Simulation summary

rev-vdW-DF2 run on parallel bilayer of GaSe-type InS in AbbA AbbA stacking, sites lettered from the bottom, anions in capitals (remark: not checked against measurements) finished: ΔE vs. AbbA BccB stacking = 86.86 meV per unit cell, d_int (distance between the layers' facing atomic planes) = 3.689 Å